monoclinic hafnium oxide, fluorine-yttrium pair (F(O)–Y(Hf)), charge -1, spin 1/2, on the O site with 3 Hf at a mean 2.08 Å, about C1 symmetry, nucleus: Hf with 6 O at 2.07 to 2.27 Å and 1 F at 2.16 Å, with the most spin by r2SCAN on HSE06 geometries => Voronoi atomic spin population ρ 0.265 electrons
4H-silicon carbide (P6₃mc, no. 186), beryllium-beryllium pair (Be(Si)–Be(Si)), 4H polytype, charge -1, spin 1/2, on the hexagonal site of Si and the hexagonal site of Si, about C1 symmetry, nucleus: Si with 4 C at 1.86 to 1.90 Å, 1.86 Å from the atom with the most spin by HSE06 => Voronoi atomic spin population ρ 0.004 electrons, PAW-sphere s spin population of the atom -0.003 electrons, local p-channel spin population (PAW-sphere projection) -0.006 electrons, N_d↑ − N_d↓ in the atom's PAW sphere 0.009 electrons